DFT results

| formula | space group | system | method | electron work function [eV] |
|---|---|---|---|---|
| Fe<sub>6</sub>Ga | R-3m, #166 | (21-37)-oriented surface | r2SCAN meta-GGA | 4.06 |